Q: What does r2SCAN+D4 give for Sb$_{3}$AsN$_{4}$O$_{4}$ [P1]?
A: The mean electronic relative permittivity is 3.895 and the long-wavelength refractive index (mean over directions) is 1.974.